Computed values

When wurtzite AlN alloyed with Gd at 8.33% of the cation sites ((0001) layer biaxially strained by -3%, one quasi-random Al₄₄Gd₄N₄₈ structure, one polar domain) is calculated with LDA (remark: not checked against measurements), the piezoelectric constant e33 is 1.16 C/m², the piezoelectric constant e31 is -0.79 C/m², the piezoelectric constant e15 is -0.63 C/m² and the effective thin-film piezoelectric coefficient e31,f is -1.17 C/m². We ran r²SCAN+rVV10 on polar o-ZrO₂ with 6.25% of the cations replaced by Y and 1.56% of the O sites left vacant as compensation ((111) epitaxial film, -2% biaxial strain, alloy modeled by one Zr₃₀Y₂O₆₃ SQS) and found that its V/N_cation is 33.54 Å^3, its avg. polar displacement of anions vs. ideal fluorite lattice sites is 0.277 Å and its in-plane film stress, averaged over the two in-plane directions (tensile > 0) is -7.6 GPa. When the reaction Ru(EtCp)(dmpd)* → Ru(CH3C(CH)CHC(CH2)CH3)(EtCp)* + H* on Ru(0001) precovered with 5.0 H per nm² (1.59 nm² cell, dmpd: 2,4-dimethylpentadienyl) is calculated with rev-vdW-DF2 (remark: this method missed its lab check on clean surfaces' barriers; the search may have missed a lower arrangement of the layer), the reaction barrier measured from the adsorbed reactant is 0.44 eV and the change in transition-state energy from the clean surface, with both energies relative to the gas is 0.12 eV. We ran RPBE + dilute-defect thermodynamics on a vacancy on the Si sublattice in Mo₃Si (Pm-3n, cubic) (remark: not checked against measurements) and found that its low-temperature effective formation energy at exact stoichiometry is 2.83 eV.